First-principles data

CuAgGeSe3(010) slab (Cm), d_slab = 4.1 Å by PBE → mean distance to the nearest neighbour 2.376 Å, distance between the film's outermost nuclei 2.719 Å, shortest distance between two atoms 2.316 Å
AgHf2N3 (R-3m), (11-20) surface, 8.2 Å film by PBEsol → mean distance to the nearest neighbour 2.058 Å, distance between the film's outermost nuclei 6.598 Å, shortest distance between two atoms 1.977 Å
lead tin selenide (Pb2SnSe3) (I4/mmm), (100)-oriented surface, d_slab = 4.3 Å by r²SCAN → mean distance to the nearest neighbour 2.822 Å, distance between the film's outermost nuclei 1.902 Å, shortest distance between two atoms 2.790 Å
intermetallic CoPd(10-10) slab (R-3m), d_slab = 4.6 Å by PBEsol → mean distance to the nearest neighbour 2.416 Å, distance between the film's outermost nuclei 3.469 Å, shortest distance between two atoms 2.326 Å